First-principles data

ordered Mo<sub>0.5</sub>W<sub>0.5</sub>Se<sub>2</sub> (#187), Bi<sub>Se</sub> (next to 3 Mo), 1-in-16 replacement
functional: DFT (LDA)
remark: doubtful: it includes the strain energy of another functional's geometry
substitutional energy: 2.17 eV